Task: estimate the HISS result for arsenic incorporated on the nitrogen sublattice neighboring arsenic incorporated on the nitrogen sublattice in wurtzite gallium nitride (P63mc) (total spin moment of 1 μB in the +1 charge state and 0 μB in the 0 charge state) (remark: such values missed their lab check).
Answer: Franck–Condon shift dFC in charge state +1, from the geometry of charge state 0 0.59 eV, Huang–Rhys S of the final charge state +1 after a vertical transition at the geometry of charge state 0 21, 1D effective phonon energy ħΩ, charge +1, +1/0 CCD 22 meV, Franck–Condon shift dFC in charge state 0, from the geometry of charge state +1 0.69 eV, Huang–Rhys S of the final charge state 0 after a vertical transition at the geometry of charge state +1 24 and 1D effective phonon energy ħΩ, charge 0, +1/0 CCD 25 meV

Q: What does HISS give for niobium incorporated on the indium sublattice in zinc-blende indium phosphide (total spin moment of 0 μB in the +2 charge state and 1 μB in the +1 charge state) (remark: such values missed their lab check)?
A: The Franck–Condon shift dFC in charge state +2, from the geometry of charge state +1 is 0.21 eV, the Huang–Rhys S of the final charge state +2 after a vertical transition at the geometry of charge state +1 is 8.1, the 1D effective phonon energy ħΩ, charge +2, +2/+1 CCD is 24 meV, the Franck–Condon shift dFC in charge state +1, from the geometry of charge state +2 is 0.21 eV, the Huang–Rhys S of the final charge state +1 after a vertical transition at the geometry of charge state +2 is 8.0 and the 1D effective phonon energy ħΩ, charge +1, +2/+1 CCD is 25 meV.

Q: What does hybrid DFT (HSE06) give for Mo on Al's site in alpha-Al2O3 (R-3c) (net spin 1 μB at charge -2 and 0 μB at charge -3) (remark: such values missed their lab check)?
A: The Franck–Condon shift dFC in charge state -2, from the geometry of charge state -3 is 1.09 eV, the Huang–Rhys S of the final charge state -2 after a vertical transition at the geometry of charge state -3 is 13, the 1D effective phonon energy ħΩ, charge -2, -2/-3 CCD is 71 meV, the Franck–Condon shift dFC in charge state -3, from the geometry of charge state -2 is 1.05 eV, the Huang–Rhys S of the final charge state -3 after a vertical transition at the geometry of charge state -2 is 13 and the 1D effective phonon energy ħΩ, charge -3, -2/-3 CCD is 69 meV.

Task: estimate the hybrid DFT (HSE06) result for nitrogen incorporated on the oxygen sublattice in c-indium oxide (total spin moment of 1 μB in the 0 charge state and 0 μB in the -1 charge state) (remark: such values missed their lab check).
Answer: Franck–Condon shift dFC in charge state 0, from the geometry of charge state -1 0.92 eV, Huang–Rhys S of the final charge state 0 after a vertical transition at the geometry of charge state -1 27, 1D effective phonon energy ħΩ, charge 0, 0/-1 CCD 29 meV, Franck–Condon shift dFC in charge state -1, from the geometry of charge state 0 1.11 eV, Huang–Rhys S of the final charge state -1 after a vertical transition at the geometry of charge state 0 27 and 1D effective phonon energy ħΩ, charge -1, 0/-1 CCD 37 meV

Task: estimate the hybrid DFT (HSE06) result for aluminum incorporated on the gallium sublattice neighboring an oxygen self-interstitial in IGZO (P2/m) (cation-ordered cell, M = 0 μB at charge +2, M = 1 μB at charge +1) (remark: from an extrapolated curve; such values missed their lab check).
Answer: Franck–Condon shift dFC in charge state +2, from the geometry of charge state +1 2.21 eV and Franck–Condon shift dFC in charge state +1, from the geometry of charge state +2 4.42 eV

Q: What does DFT (r2SCAN) give for carbon incorporated on the oxygen sublattice neighboring fluorine incorporated on the oxygen sublattice in alpha-quartz silica (P3221) (total spin moment of 1 μB in the 0 charge state and 0 μB in the -1 charge state) (remark: such values missed their lab check)?
A: The Franck–Condon shift dFC in charge state 0, from the geometry of charge state -1 is 1.14 eV, the Huang–Rhys S of the final charge state 0 after a vertical transition at the geometry of charge state -1 is 19, the 1D effective phonon energy ħΩ, charge 0, 0/-1 CCD is 50 meV, the Franck–Condon shift dFC in charge state -1, from the geometry of charge state 0 is 1.17 eV, the Huang–Rhys S of the final charge state -1 after a vertical transition at the geometry of charge state 0 is 18 and the 1D effective phonon energy ħΩ, charge -1, 0/-1 CCD is 54 meV.

Task: estimate the HISS result for In on Hf's site next to Lu on Hf's site in monoclinic HfO2 (P21/c) (net spin 1 μB at charge -1 and 0 μB at charge -2, in a metastable form at charge -2) (remark: one charge is never the lowest (negative U); the pair isn't bound at some charges; such values missed their lab check).
Answer: Franck–Condon shift dFC in charge state -1, from the geometry of charge state -2 1.33 eV, Huang–Rhys S of the final charge state -1 after a vertical transition at the geometry of charge state -2 42, 1D effective phonon energy ħΩ, charge -1, -1/-2 CCD 27 meV, Franck–Condon shift dFC in charge state -2, from the geometry of charge state -1 1.42 eV, Huang–Rhys S of the final charge state -2 after a vertical transition at the geometry of charge state -1 43 and 1D effective phonon energy ħΩ, charge -2, -1/-2 CCD 29 meV

Task: estimate the DFT (r2SCAN) result for interstitial N next to interstitial O in diamond cubic Si (Fd-3m) (net spin 1 μB at charge 0 and 0 μB at charge -1) (remark: one charge is never the lowest (negative U); such values missed their lab check).
Answer: Franck–Condon shift dFC in charge state 0, from the geometry of charge state -1 0.18 eV, Huang–Rhys S of the final charge state 0 after a vertical transition at the geometry of charge state -1 9.5, 1D effective phonon energy ħΩ, charge 0, 0/-1 CCD 19 meV, Franck–Condon shift dFC in charge state -1, from the geometry of charge state 0 0.14 eV, Huang–Rhys S of the final charge state -1 after a vertical transition at the geometry of charge state 0 7.7 and 1D effective phonon energy ħΩ, charge -1, 0/-1 CCD 18 meV

Task: estimate the DFT (r2SCAN) result for B on C's site next to Mg on Si's site in 4H-SiC (P63mc) (on the quasi-cubic site of C and the quasi-cubic site of Si, net spin 0 μB at charge -1 and 1 μB at charge -2, in a metastable form at charge -1) (remark: such values missed their lab check).
Answer: Franck–Condon shift dFC in charge state -1, from the geometry of charge state -2 0.34 eV, Huang–Rhys S of the final charge state -1 after a vertical transition at the geometry of charge state -2 4.8, 1D effective phonon energy ħΩ, charge -1, -1/-2 CCD 61 meV, Franck–Condon shift dFC in charge state -2, from the geometry of charge state -1 0.38 eV, Huang–Rhys S of the final charge state -2 after a vertical transition at the geometry of charge state -1 5.1 and 1D effective phonon energy ħΩ, charge -2, -1/-2 CCD 67 meV

Q: What does hybrid DFT (HSE06) give for nitrogen incorporated on the oxygen sublattice in hexagonal germanium dioxide (spin magnetic moments of 1 and 2 μB in charge states +2 and +1, respectively, metastable in charge state +1) (remark: it has rearranged away from the named sites; the same atoms are lower as another defect; a lower electronic state was found; such values missed their lab check)?
A: The Franck–Condon shift dFC in charge state +2, from the geometry of charge state +1 is 1.82 eV, the Huang–Rhys S of the final charge state +2 after a vertical transition at the geometry of charge state +1 is 79, the 1D effective phonon energy ħΩ, charge +2, +2/+1 CCD is 20 meV, the Franck–Condon shift dFC in charge state +1, from the geometry of charge state +2 is 1.94 eV, the Huang–Rhys S of the final charge state +1 after a vertical transition at the geometry of charge state +2 is 110 and the 1D effective phonon energy ħΩ, charge +1, +2/+1 CCD is 16 meV.

Q: What does DD-r2SCAN give for magnesium incorporated on the gallium sublattice neighboring a gallium monovacancy in monoclinic gallium oxide (at Ga sites with 4 O neighbors (average 1.84 Å) and 6 O neighbors (average 2.00 Å), spin moment 2 μB in the -2 charge state and 1 μB in the -3 charge state, with the -2 charge state in a metastable structure) (remark: the pair isn't bound at some charges; an unsure charge correction; its two charges lie on unlike sites; such values missed their lab check)?
A: The Franck–Condon shift dFC in charge state -2, from the geometry of charge state -3 is 1.33 eV, the Huang–Rhys S of the final charge state -2 after a vertical transition at the geometry of charge state -3 is 34, the 1D effective phonon energy ħΩ, charge -2, -2/-3 CCD is 34 meV, the Franck–Condon shift dFC in charge state -3, from the geometry of charge state -2 is 1.60 eV, the Huang–Rhys S of the final charge state -3 after a vertical transition at the geometry of charge state -2 is 40 and the 1D effective phonon energy ħΩ, charge -3, -2/-3 CCD is 36 meV.